First-principles data

r²SCAN+D3(BJ) run on GeCl3F3Si in C2/m, at 1 GPa finished: hole mass (harmonic mean over directions) = 1.530 m_e
BEEF-vdW run on WMn2AlB4 in Pmmm finished: volume = 9.3 Å³ per atom
SevenNet-l3i5 (machine-learned potential) run on Ir3PtCu2 in P4mm (remark: without LO-TO splitting) finished: highest zone-center phonon frequency = 235 cm⁻¹
HSE run on Zn2Sn2SiO8 in C2/m finished: theoretical band gap = 3.33 eV
OFR2 run on Bi2RuFeO6 in P4/mmm, pressure: 20 GPa finished: density of states within about 0.2 eV of the Fermi level = 0.425 states/eV per atom, spin polarisation near the Fermi level = -53.63 %, largest spin moment on one atom = 3.285 μB
GFN1-xTB (tight binding) run on altaite (lead monotelluride), [110]–[001] shear strain: +1.2% finished: energy relative to the unstrained cell = 0.213 meV/atom, shear stress = 0.172 GPa
HSE run on SrBiSeS in R3m (remark: doubtful: it includes the strain energy of another functional's geometry) finished: formation energy = -1.02 eV per atom
GGA-PBEsol run on GaAlSb2 in Cm finished: lattice constant a = 6.314 Å, lattice constant b = 5.366 Å, lattice constant c = 6.195 Å, density = 6.186 g/cm³, mean distance to the nearest neighbour = 2.805 Å, β of the conventional cell = 119.5 °